Calculations on BaCa (space group Cmmm, No. 65) (keeping the BaSr lattice) with HSE06 (remark: without LO-TO splitting) yield a highest zone-center phonon of 91 cm-1.